Calculated properties

crystal	symmetry	theory	remark	hole effective mass in the heaviest direction [m₀]
Mg4ZnO5	I4/mmm	DFT (r2SCAN)	or more	50